[DFT-LDA] Sc6Te3SeS2 [C2/m]: density of states within about 0.4 eV of the Fermi level = 0.506 states/eV per atom
[GGA-PBEsol] AlMnSi [I4mm], (110) facet, slab thickness = 6.4 Å: mean distance to the nearest neighbour = 2.427 Å, distance between the film's outermost nuclei = 4.383 Å, shortest distance between two atoms = 2.354 Å